First-principles data

[r2SCAN] amorphous InGaZnO4 quenched at 3 K/ps, nearest metal to an H on metal at an O vacancy holding one H (charge -1; with two electrons trapped on metals) (remark: such values missed their lab check, which had only other elements; a learned potential made the glass; most sites may ionize in a larger cell; most sites are probably less stable than at charge +1): mean absolute nuclear quadrupole coupling constant C_Q of indium-115 across 5 sites where that atom is indium = 266 MHz, min abs(C_Q) for ¹¹⁵In over 5 sites where that atom is In = 169 MHz, unsigned quadrupolar coupling C_Q of the ¹¹⁵In nucleus, greatest value among 5 sites where the species is In = 326 MHz, site-to-site variation in the absolute ¹¹⁵In quadrupole coupling constant C_Q (1σ, 5 indium sites) = 64 MHz
[LAK on r²SCAN geometries] amorphous In-Ga-Zn oxide (In:Ga:Zn = 2:1:1), nearest metal to an H on metal at an O vacancy holding one H (charge +1) (remark: such values missed their lab check, which had only other elements; a learned potential made the glass; some sites include a lasting rearrangement of the glass): mean absolute nuclear quadrupole coupling constant C_Q of indium-115 across 7 sites where that atom is indium = 246 MHz, min abs(C_Q) for ¹¹⁵In over 7 sites where that atom is In = 134 MHz, unsigned quadrupolar coupling C_Q of the ¹¹⁵In nucleus, greatest value among 7 sites where the species is In = 398 MHz, site-to-site variation in the absolute ¹¹⁵In quadrupole coupling constant C_Q (1σ, 7 indium sites) = 105 MHz